According to GGA-PBEsol, Na2 O6 Se1 Si1 (space group R3) has a m$_e$* of 0.63 m0. At the LDA level, Ba1 Bi2 S4 (space group Cmcm) shows a m$_e$* of 0.25 m0. At the GGA-PBEsol level, Ac3 H3 Li2 Na1 Sb3 (space group R3) shows a m$_e$* of 0.28 m0. According to LDA, Al2 As2 In1 Sb1 (space group Cm) (remark: doubtful: the gap is so narrow that the bands may be inverted) has a m$_e$* of 0.07 m0. According to GGA-PBEsol, Ba1 Mo1 O4 (space group I4$_1$/amd) has a m$_e$* of 1.08 m0. At the LDA level, As4 Cd1 Ga2 Si1 (space group I$\bar{4}$2m) shows a m$_e$* of 0.03 m0. At the r²SCAN level, Ni2Cl5F3 (space group Cm) (remark: not the ground state; doubtful) shows a m$_e$* of 0.31 m0. At the GGA-PBEsol level, Al1 N3 Sc1 Y1 (space group P3m1) (remark: doubtful: the gap is so narrow that the bands may be inverted) shows a m$_e$* of 0.27 m0. According to LDA, Al1 As1 Cd1 S1 (space group R3m) has a m$_e$* of 0.12 m0. According to r²SCAN, Ca2SiSe5 (space group Cm) has a m$_e$* of 0.37 m0. According to r2SCAN+SOC, La1 Pd1 Sb1 (space group F$\bar{4}$3m) has a m$_e$* of 0.47 m0. At the GGA-PBEsol level, Li2BeSnSe4 (space group I-4) shows a m$_e$* of 0.29 m0. According to r²SCAN, GaPOS3 (space group P1) (remark: doubtful) has a m$_e$* of 0.79 m0. At the GGA-PBEsol level, Ag2 Al1 B1 Se4 (space group I$\bar{4}$) shows a m$_e$* of 0.13 m0. At the LDA level, Sr2SiSe5 (space group Cm) shows a m$_e$* of 0.74 m0. At the GGA-PBEsol level, Be1 Te5 Zn4 (space group I$\bar{4}$m2) shows a m$_e$* of 0.11 m0. According to PBEsol+D3(BJ), Ca1 Li2 O4 Ti1 (space group I$\bar{4}$2m) has a m$_e$* of 3.32 m0. According to LDA (VWN), I4 In2 Se1 (space group I4/mmm) has a m$_e$* of 0.42 m0. At the LDA level, As1 Br6 K2 Tl1 (space group R3) shows a m$_e$* of 0.40 m0. At the r²SCAN level, Cl6 Hf1 Hg1 (space group R$\bar{3}$) shows a m$_e$* of 0.75 m0. According to GGA-PBEsol, Rb4TeSeS4 (space group Cm) has a m$_e$* of 0.59 m0. According to r²SCAN, Bi6WO12 (space group R-3) has a m$_e$* of 0.86 m0. According to LDA, Ba1 Mg1 O2 (space group P4/nmm) has a m$_e$* of 0.48 m0. At the r2SCAN+D3(BJ) level, Br1 Cl3 I8 (space group P1) (remark: doubtful) shows a m$_e$* of 1.73 m0. At the HSE level, Al2 Ga4 P3 Sb3 (space group P3m1) (remark: doubtful: the gap is so narrow that the bands may be inverted) shows a m$_e$* of 0.20 m0. According to r²SCAN, ordered Ba$_{0.2}$Ca$_{0.8}$O (space group C2/m) (remark: doubtful) has a m$_e$* of 0.57 m0. According to GGA-PBEsol, LuSc3GaN5 (space group R3m) (remark: doubtful: the gap is so narrow that the bands may be inverted) has a m$_e$* of 0.27 m0. At the HISS+SOC level, NaCu2VSe4 (space group P-42m) (remark: doubtful) shows a m$_e$* of 1.54 m0. According to r²SCAN, As1 Ge1 Na1 (space group P6$_3$mc) has a m$_e$* of 0.25 m0. According to GGA-PBEsol, Bi1 Li12 Sb3 (space group Pm$\bar{3}$m) has a m$_e$* of 0.32 m0. According to r²SCAN, Li1 Sc1 Te2 (space group R3m) has a m$_e$* of 0.78 m0. At the r²SCAN level, K2MgGeCl6 (space group R-3) (remark: doubtful) shows a m$_e$* of 0.56 m0.